Simulation summary

| compound | space group | theory | ratio of POP to total scattering rate for electrons in the pristine crystal at T = 600 K [%] | AMSET peak σS² along the most favourable axis divided by σS² along the least favourable axis at equal n-type doping and 600 K | (S²σ)_max along the best-performing axis (n-type, T = 600 K, AMSET) [μW/(cm K²)] | electrical conductivity σ calculated with AMSET for 10¹⁹ cm⁻³ electron doping at 600 K [S/cm] | electron mobility at n = 10¹⁹ cm⁻³ and 600 K (AMSET) [cm2/V·s] |
|---|---|---|---|---|---|---|---|
| MgCu2SiSe3S | Cm | AMSET without the carriers' screening of phonons (r2SCAN's bands fitted to HSE06's, with spin-orbit coupling) | 94 | 1.2 | 6.0 | 144 | 90 |
| AlInCu2S4 | I-4 | AMSET without the carriers' screening of phonons (r2SCAN's bands fitted to HSE06's, with spin-orbit coupling) | 94 | 1.2 | 5.7 | 121 | 76 |
| CuBiTe2 | Pnma | AMSET without the carriers' screening of phonons (r2SCAN's bands fitted to HSE06's, with spin-orbit coupling) | 87 | 9.0 | 56.1 | 37 | 21 |
| Cd5SeS4 | R3m | AMSET without the carriers' screening of phonons (r2SCAN's bands fitted to HSE06's, with spin-orbit coupling) | 95 | 1.0 | 3.6 | 117 | 73 |